r²SCAN with spin–orbit coupling predicts that electrons in SrAgSeF (P4/nmm) has a thermoelectric power (TEP) at 600 K with doping of 1e+18 per cubic centimetre of -435 μV/K, a thermoelectric power (TEP) at 600 K with doping of 1e+19 per cubic centimetre of -243 μV/K and a thermoelectric power (TEP) at 600 K with doping of 1e+20 per cubic centimetre of -89 μV/K. HSE06 with spin–orbit coupling predicts that holes in Bi3ScS6 (R-3) has a thermoelectric power (TEP) at 600 K with doping of 1e+18 per cubic centimetre of 736 μV/K, a thermoelectric power (TEP) at 600 K with doping of 1e+19 per cubic centimetre of 538 μV/K, a thermoelectric power (TEP) at 600 K with doping of 1e+20 per cubic centimetre of 339 μV/K and a thermoelectric power (TEP) at 600 K with doping of 1e+21 per cubic centimetre of 143 μV/K. HSE06 with spin–orbit coupling predicts that holes in Ba2LaNbO6 (C2/m) has a thermoelectric power (TEP) at 600 K with doping of 1e+18 per cubic centimetre of 820 μV/K, a thermoelectric power (TEP) at 600 K with doping of 1e+19 per cubic centimetre of 622 μV/K, a thermoelectric power (TEP) at 600 K with doping of 1e+20 per cubic centimetre of 424 μV/K and a thermoelectric power (TEP) at 600 K with doping of 1e+21 per cubic centimetre of 227 μV/K. HSE06 with spin–orbit coupling gives holes in BaSrAg2As2 (P-3m1) a thermoelectric power (TEP) at 600 K with doping of 1e+18 per cubic centimetre of 402 μV/K, a thermoelectric power (TEP) at 600 K with doping of 1e+19 per cubic centimetre of 231 μV/K and a thermoelectric power (TEP) at 600 K with doping of 1e+20 per cubic centimetre of 105 μV/K.